Calculated properties

## Y₆Rh₂AuTe₃ [C2/m]
r2SCAN+rVV10 results
ρλ figure of merit along the worst transport axis: 31.6 ×10⁻¹⁶ Ω m²